First-principles data

Calculations on NV8 (No. 136) with DFT (r2SCAN) yield a highest mode slope of 4.2 cm-1/GPa, a highest mode Gruneisen parameter of 1.26, a least Gruneisen parameter of modes from 50 cm-1 of 0.75 and a bulk modulus of 215 GPa.
With DFT (r2SCAN), we obtain for CaGa (No. 63) a highest mode slope of 8.5 cm-1/GPa, a highest mode Gruneisen parameter of 1.44, a least Gruneisen parameter of modes from 50 cm-1 of 0.5 and a bulk modulus of 36 GPa.